Within r2SCAN, an In atom (with a share of the trapped electrons; neighbours O at 2.24, 2.25, 2.27 and 2.28 Å; nearest metal In at 2.95 Å; 5.06 Å from the defect) at interstitial H (charge -1; as a hydroxyl; nearest metals Ga at 2.4 Å, Ga at 2.7 Å, In at 2.7 Å, Ga at 2.8 Å and In at 3.2 Å) in amorphous In-Ga oxide (In:Ga = 1:5) (remark: not checked against measurements; a learned potential made the glass; it may ionize in a larger cell; metals trap two of the electrons, and in HSE06 such forms are almost never as stable as charge +1; without the cell's charged background, about 0.2 eV higher per unit of positive charge; with the core hole its sign may differ) is found to have an initial-state chemical shift of the In 1s binding energy from its mean in the defect-free film of -0.16 eV and an initial-state In 1s core-level binding energy shift relative to the same atom in the defect-free structure of -0.50 eV.
Within r2SCAN, an In atom (bonded to 5 O; to 6 O without the defect; 2.33 Å from the defect) at an O vacancy (charge 0; the missing O was bonded to 1 In, 2 Ga and 1 Zn; nearest metals Ga at 1.5 Å, Zn at 1.7 Å, Ga at 2.3 Å, In at 2.3 Å and Ga at 3.5 Å) in amorphous multicomponent oxide with In, Ga and Zn cations in a mole ratio of 1:4:1 (remark: not checked against measurements; a learned potential made the glass; with the core hole its sign may differ) is found to have an initial-state chemical shift of the In 1s binding energy from its mean in the defect-free film of 0.66 eV and an initial-state In 1s core-level binding energy shift relative to the same atom in the defect-free structure of 0.23 eV.
An In atom (bonded to 6 O; 3.77 Å from the defect) at an O vacancy (charge 0; the missing O was bonded to 1 In and 2 Zn; nearest metals In at 1.3 Å, Zn at 1.7 Å, Zn at 2.7 Å, Zn at 2.8 Å and Zn at 3.2 Å) in amorphous multicomponent oxide with In, Ga and Zn cations in a mole ratio of 5:1:6 was studied in r2SCAN (remark: not checked against measurements; a learned potential made the glass; includes a lasting rearrangement of the glass; with the core hole its sign may differ), where its initial-state chemical shift of the In 1s binding energy from its mean in the defect-free film equals -0.38 eV and its initial-state In 1s core-level binding energy shift relative to the same atom in the defect-free structure equals 0.00 eV.
Within r2SCAN, an In atom (bonded to 5 O; to 6 O without the defect; 2.57 Å from the defect) at interstitial H (charge +1; as a hydroxyl; nearest metals Zn at 2.6 Å, In at 2.6 Å, Ga at 2.6 Å, In at 2.7 Å and Zn at 2.8 Å) in amorphous form of InGaZnO4 (remark: not checked against measurements; a learned potential made the glass; includes a lasting rearrangement of the glass; without the cell's charged background, about 0.2 eV higher per unit of positive charge; with the core hole its sign may differ) is found to have an initial-state chemical shift of the In 1s binding energy from its mean in the defect-free film of 0.11 eV and an initial-state In 1s core-level binding energy shift relative to the same atom in the defect-free structure of 0.22 eV.
Within r2SCAN, an In atom (bonded to 5 O; 3.01 Å from the defect) at interstitial H (charge -1; as a hydroxyl; nearest metals Ga at 2.4 Å, In at 2.8 Å, In at 3.0 Å, In at 3.2 Å and Ga at 3.2 Å) in amorphous multicomponent oxide with In, Ga and Zn cations in a mole ratio of 3:2:1 (remark: not checked against measurements; a learned potential made the glass; it may ionize in a larger cell; metals trap two of the electrons, and in HSE06 such forms are almost never as stable as charge +1; includes a lasting rearrangement of the glass; without the cell's charged background, about 0.2 eV higher per unit of positive charge; with the core hole its sign may differ) is found to have an initial-state chemical shift of the In 1s binding energy from its mean in the defect-free film of -0.08 eV and an initial-state In 1s core-level binding energy shift relative to the same atom in the defect-free structure of 0.06 eV.
An In atom (bonded to 5 O; 3.94 Å from the defect) at an O vacancy holding two H (charge 0; as two H on metals; the missing O was bonded to 4 In; nearest metals In at 2.1 Å, In at 2.2 Å, In at 2.4 Å, In at 2.9 Å and In at 3.9 Å) in amorphous form of In2O3 was studied in r2SCAN (remark: not checked against measurements; a learned potential made the glass; with the core hole its sign may differ), where its initial-state chemical shift of the In 1s binding energy from its mean in the defect-free film equals 0.12 eV and its initial-state In 1s core-level binding energy shift relative to the same atom in the defect-free structure equals -0.13 eV.
Within r2SCAN, an In atom (bonded to 6 O; 3.15 Å from the defect) at interstitial H (charge -1; as H on metal; nearest metals In at 1.8 Å, In at 1.9 Å, In at 3.1 Å, In at 3.3 Å and Ga at 3.4 Å) in amorphous multicomponent oxide with In, Ga and Zn cations in a mole ratio of 3:1:1 (remark: not checked against measurements; a learned potential made the glass; usually not the lowest form at this charge; without the cell's charged background, about 0.2 eV higher per unit of positive charge; with the core hole its sign may differ) is found to have an initial-state chemical shift of the In 1s binding energy from its mean in the defect-free film of -0.24 eV and an initial-state In 1s core-level binding energy shift relative to the same atom in the defect-free structure of 0.06 eV.
Within r2SCAN, an In atom (with a share of the trapped electrons; neighbours O at 2.07, 2.08 and 2.32 Å; nearest metal In at 2.79 Å; 3.04 Å from the defect) at interstitial H (charge -1; as a hydroxyl; nearest metals Zn at 2.3 Å, Zn at 2.4 Å, In at 2.8 Å, Zn at 3.0 Å and In at 3.0 Å) in amorphous In-Zn oxide (In:Zn = 1:2) (remark: not checked against measurements; a learned potential made the glass; it may ionize in a larger cell; metals trap two of the electrons, and in HSE06 such forms are almost never as stable as charge +1; without the cell's charged background, about 0.2 eV higher per unit of positive charge; with the core hole its sign may differ) is found to have an initial-state chemical shift of the In 1s binding energy from its mean in the defect-free film of 0.51 eV and an initial-state In 1s core-level binding energy shift relative to the same atom in the defect-free structure of 0.74 eV.
Within r2SCAN, an In atom (bonded to 6 O; 3.29 Å from the defect) at interstitial H (charge -1; as H on metal; nearest metals Zn at 1.7 Å, In at 2.0 Å, Zn at 2.5 Å, In at 3.1 Å and In at 3.3 Å) in non-crystalline In-Zn oxide of metal composition In:Zn = 2:1 (remark: not checked against measurements; a learned potential made the glass; usually not the lowest form at this charge; includes a lasting rearrangement of the glass; without the cell's charged background, about 0.2 eV higher per unit of positive charge; with the core hole its sign may differ) is found to have an initial-state chemical shift of the In 1s binding energy from its mean in the defect-free film of 0.12 eV and an initial-state In 1s core-level binding energy shift relative to the same atom in the defect-free structure of -0.09 eV.
Within r2SCAN, an In atom (bonded to 4 O; to 5 O without the defect; 2.40 Å from the defect) at an O vacancy holding one H (charge +1; as H on metal; the missing O was bonded to 1 In and 3 Zn; nearest metals Zn at 2.1 Å, Zn at 2.2 Å, Zn at 2.4 Å, In at 2.4 Å and Zn at 3.1 Å) in non-crystalline In-Zn oxide of metal composition In:Zn = 1:5 (remark: not checked against measurements; a learned potential made the glass; without the cell's charged background, about 0.2 eV higher per unit of positive charge; with the core hole its sign may differ) is found to have an initial-state chemical shift of the In 1s binding energy from its mean in the defect-free film of 0.59 eV and an initial-state In 1s core-level binding energy shift relative to the same atom in the defect-free structure of 0.53 eV.
Within r2SCAN, an In atom (bonded to 6 O; 3.91 Å from the defect) at an O vacancy holding two H (charge 0; as two H on metals; the missing O was bonded to 2 In and 1 Zn; nearest metals Zn at 2.0 Å, In at 2.1 Å, Zn at 2.9 Å, In at 3.1 Å and Zn at 3.4 Å) in amorphous In-Ga-Zn oxide (In:Ga:Zn = 2:1:2) (remark: not checked against measurements; a learned potential made the glass; includes a lasting rearrangement of the glass; with the core hole its sign may differ) is found to have an initial-state chemical shift of the In 1s binding energy from its mean in the defect-free film of -0.13 eV and an initial-state In 1s core-level binding energy shift relative to the same atom in the defect-free structure of 0.42 eV.
Within r2SCAN, an In atom (bonded to 5 O; 3.84 Å from the defect) at an O vacancy holding one H (charge -1; as H on metal; the missing O was bonded to 4 In; nearest metals In at 1.7 Å, In at 1.8 Å, In at 2.2 Å, In at 2.4 Å and Zn at 3.2 Å) in amorphous multicomponent oxide with In, Ga and Zn cations in a mole ratio of 5:1:3 (remark: not checked against measurements; a learned potential made the glass; it may ionize in a larger cell; metals trap two of the electrons, and in HSE06 such forms are almost never as stable as charge +1; without the cell's charged background, about 0.2 eV higher per unit of positive charge; with the core hole its sign may differ) is found to have an initial-state chemical shift of the In 1s binding energy from its mean in the defect-free film of -0.45 eV and an initial-state In 1s core-level binding energy shift relative to the same atom in the defect-free structure of -0.07 eV.
Within r2SCAN, an In atom (with a share of the trapped electrons; neighbours O at 2.14, 2.23 and 2.24 Å; nearest metal In at 2.93 Å; 2.0 Å from the defect) at an O vacancy with one H 3.7 Å away (charge -1; as H on metal; the missing O was bonded to 1 In and 2 Ga; the metals nearest to the vacant site are In at 1.5 Å, In at 2.0 Å, In at 2.4 Å, In at 3.3 Å and Ga at 3.3 Å) in non-crystalline In-Ga oxide of metal composition In:Ga = 1:1 (remark: not checked against measurements; a learned potential made the glass; it may ionize in a larger cell; metals trap two of the electrons, and in HSE06 such forms are almost never as stable as charge +1; without the cell's charged background, about 0.2 eV higher per unit of positive charge; with the core hole its sign may differ) is found to have an initial-state chemical shift of the In 1s binding energy from its mean in the defect-free film of 0.08 eV and an initial-state In 1s core-level binding energy shift relative to the same atom in the defect-free structure of -0.37 eV.
Within r2SCAN, an In atom (bonded to 6 O; 2.06 Å from the defect) at an O vacancy (charge +2; the missing O was bonded to 4 In; nearest metals In at 2.1 Å, In at 2.2 Å, In at 2.5 Å, In at 2.7 Å and In at 3.0 Å) in amorphous In-Ga-Zn oxide (In:Ga:Zn = 10:1:1) (remark: not checked against measurements; a learned potential made the glass; includes a lasting rearrangement of the glass; without the cell's charged background, about 0.2 eV higher per unit of positive charge; with the core hole its sign may differ) is found to have an initial-state chemical shift of the In 1s binding energy from its mean in the defect-free film of 0.30 eV and an initial-state In 1s core-level binding energy shift relative to the same atom in the defect-free structure of 0.11 eV.
An In atom (bonded to 6 O; 3.84 Å from the defect) at interstitial H (charge +1; as a hydroxyl; nearest metals In at 2.5 Å, Zn at 2.6 Å, In at 2.6 Å, Zn at 2.7 Å and Zn at 2.8 Å) in amorphous multicomponent oxide with In, Ga and Zn cations in a mole ratio of 2:1:3 was studied in r2SCAN (remark: not checked against measurements; a learned potential made the glass; without the cell's charged background, about 0.2 eV higher per unit of positive charge; with the core hole its sign may differ), where its initial-state chemical shift of the In 1s binding energy from its mean in the defect-free film equals 0.20 eV and its initial-state In 1s core-level binding energy shift relative to the same atom in the defect-free structure equals 0.07 eV.
Within r2SCAN, an In atom (neighbours O at 2.12, 2.12, 2.15, 2.20, 2.23 and 2.38 Å; nearest metal Ga at 3.07 Å; 2.59 Å from the defect) at interstitial H (charge +1; as a hydroxyl; nearest metals Ga at 2.4 Å, Ga at 2.5 Å, In at 2.6 Å, Ga at 2.9 Å and In at 3.3 Å) in non-crystalline In-Ga oxide of metal composition In:Ga = 1:2 (remark: not checked against measurements; a learned potential made the glass; includes a lasting rearrangement of the glass; without the cell's charged background, about 0.2 eV higher per unit of positive charge; with the core hole its sign may differ) is found to have an initial-state chemical shift of the In 1s binding energy from its mean in the defect-free film of -0.24 eV and an initial-state In 1s core-level binding energy shift relative to the same atom in the defect-free structure of -0.76 eV.
An In atom (with a share of the trapped electrons; neighbours O at 2.12, 2.15, 2.23 and 2.42 Å; nearest metal In at 2.95 Å; 1.82 Å from the defect) at an O vacancy with one H 3.4 Å away (charge -1; as H on metal; the missing O was bonded to 2 In, 1 Ga and 1 Zn; the metals nearest to the vacant site are In at 1.5 Å, In at 1.8 Å, In at 2.6 Å, In at 2.8 Å and Ga at 3.4 Å) in amorphous multicomponent oxide with In, Ga and Zn cations in a mole ratio of 2:3:1 was studied in r2SCAN (remark: not checked against measurements; a learned potential made the glass; metals trap two of the electrons, and in HSE06 such forms are almost never as stable as charge +1; without the cell's charged background, about 0.2 eV higher per unit of positive charge; with the core hole its sign may differ), where its initial-state chemical shift of the In 1s binding energy from its mean in the defect-free film equals 0.72 eV and its initial-state In 1s core-level binding energy shift relative to the same atom in the defect-free structure equals 0.52 eV.
Within r2SCAN, an In atom (bonded to 5 O; to 6 O without the defect; 2.85 Å from the defect) at an O vacancy with one H 2.6 Å away (charge -1; as H on metal; the missing O was bonded to 3 In and 1 Zn; the metals nearest to the vacant site are Ga at 1.7 Å, In at 1.7 Å, In at 2.5 Å, In at 2.9 Å and Zn at 3.2 Å) in amorphous multicomponent oxide with In, Ga and Zn cations in a mole ratio of 4:1:1 (remark: not checked against measurements; a learned potential made the glass; metals trap two of the electrons, and in HSE06 such forms are almost never as stable as charge +1; without the cell's charged background, about 0.2 eV higher per unit of positive charge; with the core hole its sign may differ) is found to have an initial-state chemical shift of the In 1s binding energy from its mean in the defect-free film of 0.36 eV and an initial-state In 1s core-level binding energy shift relative to the same atom in the defect-free structure of 0.19 eV.
Within r2SCAN, an In atom (bonded to 5 O; to 6 O without the defect; 3.36 Å from the defect) at an O vacancy (charge 0; the missing O was bonded to 1 In and 2 Ga; nearest metals Ga at 1.4 Å, Ga at 1.5 Å, In at 3.3 Å, In at 3.4 Å and Ga at 3.5 Å) in amorphous multicomponent oxide with In, Ga and Zn cations in a mole ratio of 1:2:1 (remark: not checked against measurements; a learned potential made the glass; includes a lasting rearrangement of the glass; with the core hole its sign may differ) is found to have an initial-state chemical shift of the In 1s binding energy from its mean in the defect-free film of 0.59 eV and an initial-state In 1s core-level binding energy shift relative to the same atom in the defect-free structure of 0.58 eV.
Within r2SCAN, an In atom (bonded to 5 O; 3.92 Å from the defect) at interstitial H (charge -1; as a hydroxyl; nearest metals Zn at 2.5 Å, Zn at 2.6 Å, Ga at 2.7 Å, In at 2.9 Å and Zn at 3.0 Å) in amorphous In-Ga-Zn oxide (In:Ga:Zn = 1:1:2) (remark: not checked against measurements; a learned potential made the glass; metals trap two of the electrons, and in HSE06 such forms are almost never as stable as charge +1; includes a lasting rearrangement of the glass; without the cell's charged background, about 0.2 eV higher per unit of positive charge; with the core hole its sign may differ) is found to have an initial-state chemical shift of the In 1s binding energy from its mean in the defect-free film of 0.14 eV and an initial-state In 1s core-level binding energy shift relative to the same atom in the defect-free structure of -0.17 eV.
Within r2SCAN, an In atom (bonded to 5 O; to 6 O without the defect; 2.07 Å from the defect) at an O vacancy (charge 0; the missing O was bonded to 3 In; nearest metals In at 1.7 Å, In at 1.8 Å, In at 2.1 Å, In at 3.5 Å and In at 3.8 Å) in non-crystalline In-Zn oxide of metal composition In:Zn = 5:1 (remark: not checked against measurements; a learned potential made the glass; it may ionize in a larger cell; with the core hole its sign may differ) is found to have an initial-state chemical shift of the In 1s binding energy from its mean in the defect-free film of 0.44 eV and an initial-state In 1s core-level binding energy shift relative to the same atom in the defect-free structure of 0.57 eV.
Within r2SCAN, an In atom (bonded to 6 O; 3.97 Å from the defect) at interstitial H (charge +1; as a hydroxyl; nearest metals In at 2.6 Å, In at 2.8 Å, In at 2.8 Å, Ga at 3.3 Å and In at 3.6 Å) in amorphous In-Ga oxide (In:Ga = 2:1) (remark: not checked against measurements; a learned potential made the glass; without the cell's charged background, about 0.2 eV higher per unit of positive charge; with the core hole its sign may differ) is found to have an initial-state chemical shift of the In 1s binding energy from its mean in the defect-free film of -0.37 eV and an initial-state In 1s core-level binding energy shift relative to the same atom in the defect-free structure of -0.02 eV.
Within r2SCAN, an In atom (bonded to 5 O; 3.05 Å from the defect) at an O vacancy with one H 2.2 Å away (charge -1; as H on metal; the missing O was bonded to 1 In, 1 Ga and 2 Zn; the metals nearest to the vacant site are Zn at 1.4 Å, Ga at 1.5 Å, Zn at 2.0 Å, In at 2.4 Å and Zn at 3.4 Å) in amorphous multicomponent oxide with In, Ga and Zn cations in a mole ratio of 4:2:3 (remark: not checked against measurements; a learned potential made the glass; it may ionize in a larger cell; metals trap two of the electrons, and in HSE06 such forms are almost never as stable as charge +1; without the cell's charged background, about 0.2 eV higher per unit of positive charge; with the core hole its sign may differ) is found to have an initial-state chemical shift of the In 1s binding energy from its mean in the defect-free film of 0.07 eV and an initial-state In 1s core-level binding energy shift relative to the same atom in the defect-free structure of -0.06 eV.
Within r2SCAN, an In atom (bonded to 5 O; to 6 O without the defect; 3.73 Å from the defect) at an O vacancy (charge 0; the missing O was bonded to 1 Ga and 3 Zn; nearest metals Zn at 1.4 Å, Ga at 1.6 Å, Zn at 2.4 Å, Zn at 2.6 Å and Zn at 3.3 Å) in amorphous multicomponent oxide with In, Ga and Zn cations in a mole ratio of 1:3:6 (remark: not checked against measurements; a learned potential made the glass; includes a lasting rearrangement of the glass; with the core hole its sign may differ) is found to have an initial-state chemical shift of the In 1s binding energy from its mean in the defect-free film of 0.15 eV and an initial-state In 1s core-level binding energy shift relative to the same atom in the defect-free structure of 0.58 eV.